gas-phase dissociation ScCl3(OMe2)⁻ → ScCl2(OMe2)⁻ (as loosely held pieces) + Cl / ωB97M-V//ωB97X-D3(BJ) (remark: not checked against measurements) / fragmentation energy at 0 K 5.53 eV
amorphous oxide with a metal composition of In:Ga:Zn = 5:1:6, O atom (neighbours Zn at 1.93 Å (which has 4 O), Zn at 1.94 Å (4 O), Ga at 2.02 Å (5 O), In at 2.25 Å (6 O)), defect-free, quenched sample 6, 1 eV broadening, energy scale calibrated to ZnO's measured peak / r²SCAN with a full core hole (remark: such values missed their lab check; a learned potential made the glass) / photon energy at which the O K-edge absorption cross section first reaches 0.25 Mb 532.27 eV / O K-edge XAS intensity-weighted average energy (IWAE, 528–548 eV) 538.58 eV / photon energy of the 1st of 2 absorption maxima at the oxygen K edge 534.9 eV / energy position of oxygen K-edge XANES peak 2 of 2 537.6 eV
amorphous GeS2, one N2 molecule, at one cell's bottleneck, centred 2.39 Å from the nearest atom of the undisturbed glass, closest contact N to S 2.88 Å / r²SCAN+rVV10 (remark: not checked against measurements; a learned potential made the glass; the top is approximate, as no saddle converged) / bottleneck energy of the easiest permeation path through the glass, relative to the permeant in vacuum 0.65 eV / E_TS − E_min for diffusion (TS: highest point of the easiest path through the glass, min: lowest-energy site) 0.83 eV / ZPE correction to the activation energy of permeation 0.04 eV
single Sb atom adsorbed on monolayer 1T-SnS₂, unreacted with the surface / r²SCAN+rVV10 (remark: this method missed its lab check) / E_bind vs. free atom (> 0 if bound) 0.80 eV
the reaction HCOOH* → COOH* + H* on Ir(211) precovered with 1.6 hfac per nm², 1.82 nm² cell, hfac: hexafluoroacetylacetonate / harmonic transition-state theory on rev-vdW-DF2 (remark: this method missed its lab check on clean surfaces' barriers; the barrier may be too high, as the path starts above the reactants' lowest state; the path may rise further; only an estimate, as no saddle converged) / log10 of the forward rate constant in s⁻¹ at 200 °C 6.5 / log10 of the forward rate constant in s⁻¹ at 300 °C 7.5 / log10 of the forward rate constant in s⁻¹ at 400 °C 8.2 / log10 of the site-normalized backward rate constant in s⁻¹ at unit coverages, 300 °C 0.2
diamond-cubic Ge (Fd-3m), vacancy of Ge next to interstitial H, in its lowest form at each charge / HSE06 (remark: the spin is unsure) / (-1/-2) charge transition level above the VBM at -1.5% hydrostatic volume change 0.445 eV / (-1/-2) charge transition level above the VBM at +1.5% hydrostatic volume change 0.453 eV / ε(-1/-2) − E_VBM at -2% (001) biaxial strain, lowest-energy orientation 0.284 eV / ε(-1/-2) − E_VBM at +2% (001) biaxial strain, lowest-energy orientation 0.236 eV / Fermi level above E_V at which the stable charge state changes between -1 and -2, for the lowest-energy defect orientation at -1% strain under uniaxial stress along [110] 0.337 eV / Fermi level above E_V at which the stable charge state changes between -1 and -2, for the lowest-energy defect orientation at +1% strain under uniaxial stress along [110] 0.409 eV
SiMe4 adsorbed on aminated monoclinic HfO2(001), with 3.8 bridging NH2 and 3.8 bridging OH per nm², coverage 0.95 per nm², intact / rev-vdW-DF2//r²SCAN+rVV10 (remark: not checked against measurements; the surface is metastable, as it has a lower form) / binding energy to the surface (negative if bound) -0.38 eV
A-lanthanum sesquioxide, Cu_La center, charge +2, spin 1, about C1 symmetry, nucleus: Cu with 4 O at 1.84 to 1.88 Å and 2 La at 3.21 to 3.22 Å, part of the defect, 3.66 Å from the atom with the most spin / PBEsol on HSE06 geometries (remark: transition-metal guests' couplings missed their lab check; a lower, rearranged state exists) / Fermi contact contribution to the ⁶³Cu hyperfine coupling -5.77 MHz / axial hyperfine parameter b of copper-63 (A∥ = a_iso + 2b) 2.31 MHz
amorphous SiO2 with 2.1 OSiMe3 and 2.1 OH per nm², C atom (in C2H4O; bonded to H, O and C, and to C of the surface) of reacted MeCHO (turned into C3H7O (with CH3 from the slab, on Si)), coverage 0.69 per nm² / PBEsol ΔSCF on r²SCAN+rVV10 geometries (remark: its lab check passed, but had no case like this; one small patch, and a learned potential made the glass; the surface is metastable, as it has a lower form; other products may be lower) / BE(C 1s) relative to E_vac of the surface prior to adsorption (single-line experimental calibration) 291.30 eV
I-covered 4H-SiC(11-20) (bare starting surface, 3.7 I nm⁻²), 1.07 nm² cell / r²SCAN+rVV10 / broken backbonds per supercell 0
SiHI₂ on Ni-terminated δ-Ni₂Si(100) (b < a < c setting) with 13.4 Si nm⁻² preadsorbed, 1.05 nm² cell / optB88-vdW//rev-vdW-DF2 (remark: the same calculation in rev-vdW-DF2 missed its lab check on clean surfaces; the surface itself rearranges; an adsorbed state may be short-lived) / adsorption energy relative to that on the clean surface (positive = destabilized) 1.04 eV
clean Mo(110) surface, band of the antisymmetric N-H stretch of NH2 bonded to two Mo (one mode per cell) at the reacting site before the step NH2* → NH* + H* (earlier: NH2 is adsorbed alone), 1.1 nm² cell / r²SCAN+rVV10 / average length of the stretching bonds 1.017 Å / longitudinal Cartesian force constant between the bonded atoms 39.6 eV/Å²
hydroxylated wurtzite ZnO(0001), with 5.6 bridging OH per nm², surface Zn atom (bonded to 3 O, and to Zn of the adsorbate; 1.4 Å below the adsorbate-free surface's top heavy atom) beside intact adsorbed ZnEt2, coverage 0.92 per nm² / r²SCAN ΔSCF on r²SCAN+rVV10 geometries (remark: its lab check passed, but had no case like this; the slab has an unscreened polarization field; the slab's own field lowers the top's lines by roughly 0.2 eV against the substrate's; its calibration, in a metal, may not carry over; at best metastable, as a reacted form is lower; a bond of the surface opens) / BE(Zn 2p3/2) relative to E_vac of the surface prior to adsorption (single-line experimental calibration) 1024.63 eV
O₃ adsorbed on the bare a-Al₂O₃ surface (a = amorphous), coverage 0.90 per nm², intact / rev-vdW-DF2//r²SCAN+rVV10 (remark: not checked against measurements; one small patch, and a learned potential made the glass) / binding energy to the surface (negative if bound) -1.05 eV
chd ligand (1,3-cyclohexadiene) bound to the Rh(100) surface, chd: 1,3-cyclohexadiene / optB88-vdW//rev-vdW-DF2 (remark: the same calculation in rev-vdW-DF2 missed its lab check) / ΔE_ads (negative for stable adsorption) -2.59 eV / formation energy referenced to gas-phase CH₄ and H₂ 3.92 eV
lone niobium atom on a free-standing one-layer 1T-PtS₂ membrane with two S vacancies, one in each face and as near each other as possible / RPBE on r²SCAN+rVV10 geometries (remark: the same calculation in r2SCAN+rVV10 missed its lab check; the empty opening is metastable; at its deepest site the atom has taken the place of one Pt, which it pushed off; a lower state that displaces an atom of the sheet isn't counted) / E_bind at the most favourable binding site, free-atom reference, positive when bound 6.49 eV
gaseous Co(iPr-amd), name: (N,N'-diisopropylacetamidinato)cobalt / binary-encounter-Bethe (BEB) theory on G0W0 levels//ωB97X-D3(BJ) (remark: not checked against measurements) / Maxwellian-averaged ionization rate coefficient at an electron temperature of 2 eV 1.7e-15 m³/s / Maxwellian-averaged ionization rate coefficient at an electron temperature of 3 eV 9.7e-15 m³/s / Maxwellian-averaged ionization rate coefficient at an electron temperature of 5 eV 5.1e-14 m³/s / Maxwellian-averaged ionization rate coefficient at an electron temperature of 10 eV 2.4e-13 m³/s
rutile-type SnO₂(110) with an adsorbed coverage of 1.6 H per nm² on the initially bare surface, 1.29 nm² cell / r²SCAN+rVV10 (remark: electrons probably enter the slab's conduction band, so it's sensitive to the cell and method; sensitive to the slab's thickness) / vacuum level shift relative to the unmodified surface, referenced to the electrostatic potential deep in the slab -1.50 eV
wurtzite AlN (P63mc), B on Al's site next to Be on Al's site, charge -1, atom: N with 1 B at 1.62 Å, 2 Al at 1.91 Å and 1 Be at 1.98 Å, 1.6 Å from the defect / HSE06 ΔSCF on r²SCAN geometries (remark: such values missed their lab check) / binding-energy shift of the N 1s photoemission peak from its position in the defect-free material -0.71 eV
perovskite compound LaLuO₃, (110) film at +2% biaxial strain, space group Pnma / r²SCAN+rVV10 (remark: not checked against measurements) / elastic strain energy relative to the stress-free state 19.5 meV per formula unit / mean of the two in-plane principal stresses (tension taken as positive) 3.0 GPa
WC (P-6m2), Y migration by the vacancy mechanism, on W's site, paired with a vacancy of W, rich limits set by the pure elements or spontaneous vacancies, ignoring other compounds / RPBE on r²SCAN geometries (remark: the same calculation in r2SCAN missed its lab check; may not be converged with the cell's size; diffusion in real samples may be far faster) / W-rich activation energy for diffusion via equilibrium vacancies 8.83 eV / C-rich activation energy for diffusion via equilibrium vacancies 8.42 eV
second transition state in the aqueous cleavage of the Si-N bond of Si(OSiH3)3-NHSiH3 (a cluster model of silicon oxynitride) by two HF, 3 further explicit waters, etchant at 1 mol/L, its parts already together, associative path; at this point: Si-N breaks / ωB97M-V/SMD//B3LYP-D4 / Si(central)–N(leaving) Wiberg index 0.18 / IAO charge on the central Si atom 1.94 e / IAO charge q(N) of the leaving atom -0.98 e
SiHCl₃* → SiHCl₂* + Cl* over Si-terminated CoSi₂(111) in the presence of 0.7 iPr-DAD per nm², 1.49 nm² cell, iPr-dad: 1,4-diisopropyl-1,4-diazabutadiene / optB88-vdW//rev-vdW-DF2 (remark: the same calculation in rev-vdW-DF2 missed its lab check on clean surfaces' barriers; the clean surface's cell may differ in width) / ΔE_a,app (covered − clean), with gas-phase reference states -0.49 eV
2H-MoS2 (P63/mmc), C on S's site next to P on S's site, 2H polytype, at the measured lattice, charge -1, C3v symmetry, local vibrational mode: the 2nd highest of 2 / r2SCAN / harmonic isotope shift ν(¹³C) − ν(¹²C) for substitution of the defect C atom -15.4 1/cm
In-Zn-O in the amorphous phase (In:Zn at. ratio 1:3), O atom (bonded to 3 In and 1 Zn; 2.88 Å from the defect) at interstitial H (charge -1; as H on metal; nearest metals Zn at 1.6 Å, In at 1.9 Å, Zn at 2.4 Å, Zn at 3.1 Å and Zn at 3.4 Å) / HSE06 on r²SCAN geometries (remark: such values missed their lab check; a learned potential made the glass; usually not the lowest form at this charge) / nuclear quadrupole coupling constant C_Q of ¹⁷O 2.15 MHz
the gas-phase insertion Ti(N(CH3)2)2Cl2 + SiCl2 → Ti(N(CH3)2)2(SiCl3)Cl / transition-state theory with Eckart tunneling on PBE0-D3(BJ)//ωB97X-D3(BJ) (remark: the same calculation in ωB97M-V missed its lab check on rates; overstated, as the saddle lies below the reactants; may be far slower at low pressure) / log10 k at 100 °C (high-pressure limit, k in cm³ molecule⁻¹ s⁻¹) -9.8 / log10 k at 200 °C (high-pressure limit, k in cm³ molecule⁻¹ s⁻¹) -10.7 / log10 k at 300 °C (high-pressure limit, k in cm³ molecule⁻¹ s⁻¹) -11.6 / log10 k at 400 °C (high-pressure limit, k in cm³ molecule⁻¹ s⁻¹) -12.2
rutile titanium(IV) oxide (P4₂/mnm), Hᵢ center, net spin 0 μB at charge +1 and 1 μB at charge 0 / DD-r²SCAN (remark: depends on the cell's size; the host also self-traps holes; such barriers missed their lab check, and real ones can be far lower) / hole capture barrier E_b (classical, CCD, initial charge state q = 0) 1.82 eV
cubic Ga₇AlAs₈ (F-43m), Li_Al center, an ordered alloy / HSE06 (remark: a further charge may be stable) / upper limit of the stable charge-state range 0.00 e / lowest stable defect charge state -2 e
the reaction AlH2(dmap)* → AlH(dmap)* + H* on Al/Cu-terminated η2-CuAl(001) (axes b < c < a), dmap: 1-dimethylamino-2-propoxide / r²SCAN+rVV10//rev-vdW-DF2 (remark: the same calculation in rev-vdW-DF2 missed its lab check) / activation energy (E_a) relative to the adsorbed reactant state 0.88 eV / transition-state energy referenced to the vapour-phase reactant -2.14 eV
the reaction iPr-amd* → CH3CH(CH3)NCCH3* + CH3CH(CH3)N* on Al/Cu-terminated θ-CuAl2(101), iPr-amd: N,N'-diisopropylacetamidinate / RPBE//rev-vdW-DF2 / activation energy (E_a) relative to the adsorbed reactant state 1.25 eV
nitrided SiO2 on Si(001), Si atom (bonded to 1 N at 1.85 Å and 3 Si at 2.33 to 2.45 Å; bonded to the added N; 2.4 Å into the Si from the interface) at a Si dangling bond (backed by three Si) with N in place of the Si (charge 0; 1.8 Å into the Si from the interface) in a stack / PBEsol ΔSCF on HSE06 geometries (remark: atoms' shifts narrowly missed their lab check; one small model of the interface; the frozen core made Si's shifts 12% too large in test molecules) / Si 2p binding energy shift with respect to the average in the interior of defect-free silicon 0.74 eV / Si 2p ΔBE (initial-state part, ref. mean BE inside the Si without the defect) 0.65 eV / contribution of final-state effects to ΔE_B(Si 2p), measured from the mean E_B inside the Si without the defect 0.09 eV
second intermediate of the SiF₃–N(SiH₃)₂ cluster (modelling silicon nitride) during hydrolytic cleavage of its Si–N bond in water, 4 further explicit waters, in pure water, associative path; at this point: adduct / ωB97M-V/SMD//B3LYP-D4 / Si(central)–N(leaving) Wiberg index 0.73 / IAO charge on the central Si atom 1.94 e / IAO charge q(N) of the leaving atom -1.33 e / Si–O Wiberg index for the newly created bond 0.69